Ti2BaSe5 in #11 by r2SCAN meta-GGA -> ρ_calc 5.07 g cm⁻³, signed distance to the hull of all other phases (positive above) 28 meV atom⁻¹, cohesive energy of the solid 4.57 eV atom⁻¹, D(E_F) 0.29 per eV per atom
GaMn in #51 by r2SCAN meta-GGA -> atomic volume 14.3 Å³ per atom